With r2SCAN+rVV10, we obtain for Ca$_{4}$N$_{2}$S in No. 63 a magnetic moment of 0.00 μB per atom. With DFT (r2SCAN), we obtain for a Sr$_{2}$Al$_{3}$Si(110) slab in No. 25 a surface energy γ of 0.91 J m-2. With DFT (r2SCAN), we obtain for Sc$_{4}$AgAl$_{3}$ in No. 47 a calculated band gap E$_{g}$ of 0.00 eV. With HSE06, with r2SCAN's spin-orbit correction, we obtain for Li$_{2}$Mo$_{3}$S$_{4}$ in No. 1 a calculated absorber band gap in the cell of 2.12 eV. With r2SCAN+rVV10, we obtain for CuInSiTe$_{4}$ in No. 82 a magnetic moment of 0.00 μB per atom. Calculations on YCoSn in Pnma with DFT (r2SCAN) yield an E$_{f}$ of -0.50 eV per atom. Calculations on lithium strontium orthophosphate in No. 169 with DFT (r2SCAN) yield a density of 3.55 g/cc, an energy above the convex hull of competing phases of 13 meV per atom and an E$_{coh}$ of 5.52 eV per atom. With DFT (r2SCAN), we obtain for a Fe$_{2}$AlB$_{2}$ MAB phase(101) slab a WF of 4.85 eV. With hybrid DFT (HSE06), we obtain for MgCdSe$_{2}$ in No. 115 a calculated band gap E$_{g}$ of 2.49 eV. Calculations on C$_{4}$HN$_{5}$ in No. 14 with r2SCAN+D4 yield a modulus of elasticity in shear of 8 GPa and a Young's modulus of 20 GPa. With DFT (r2SCAN), we obtain for MgNi2P in Pnma a density of 5.71 g/cc, an energy above the convex hull of competing phases of -14 meV per atom, an E$_{coh}$ of 4.18 eV per atom and a DOS at the Fermi level of 0.35 per eV per atom. With r2SCAN+U, we obtain for a Cr$_{8}$O$_{21}$(001) slab in No. 2 a surface energy γ of 0.35 J m-2. Calculations on Ba3CrN3 in P63/m with DFT (r2SCAN) yield an incompressibility of 34 GPa. With r2SCAN+rVV10, we obtain for AgCdAlTe$_{3}$ in No. 8 a mean atomic volume of 31.7 Å³/atom. Calculations on the (111) surface of antiperovskite Co3SnC in Pm-3m with DFT (r2SCAN) yield a surface energy γ of 1.67 J m-2. Calculations on Y$_{2}$TeSe in No. 160 with DFT (r2SCAN) yield a magnetic moment of 0.00 μB per atom.